Computed values

1. AgHgMg₂Zn₂ [C2/m, No. 12]: PET-MAD-S 1.6 (machine-learned potential) (remark: doubtful: the cell and its end members may not have kept one structure) energy of mixing from Mg2AgZn3 and Mg2AgHg3 in the R-3m structure -6.436 meV/atom